DFT results

CaSn₂As₂ (calcium tin arsenide) in #166
functional: r²SCAN+rVV10
bulk modulus B: 50 GPa

CaCu4As2 in R-3m
functional: r²SCAN
bulk modulus B: 90 GPa

V₃WAl₂C₂ (vanadium tungsten aluminum carbide) in #156
functional: r²SCAN
bulk modulus B: 196 GPa

Sc-Co-Pt compound Sc₈CoPt₂ in #12
functional: r²SCAN
bulk modulus B: 82 GPa

C₁₄H₁₂BrNO in #2
functional: r²SCAN+rVV10
bulk modulus B: 13 GPa

Cu₂S (copper sulfide) in #62
functional: r²SCAN
bulk modulus B: 67 GPa

Ta-Cr-Ru compound Ta₃Cr₂Ru in #123
functional: r²SCAN
bulk modulus B: 239 GPa

Y-Cu-Zn-Al compound Y₂CuZn₄Al₃ in #115
functional: r²SCAN
bulk modulus B: 87 GPa

Ba-Pt-Sn compound BaPtSn₃ in #107
functional: r²SCAN
bulk modulus B: 68 GPa

CaLaFe2O6 in Pmn21
functional: r²SCAN+U
bulk modulus B: 176 GPa

Ca₆N₃Br₂Cl in #164
functional: r²SCAN
bulk modulus B: 62 GPa

Sc-Mn-Ga-Sn compound ScMn₆GaSn₅ in #187
functional: r²SCAN
bulk modulus B: 68 GPa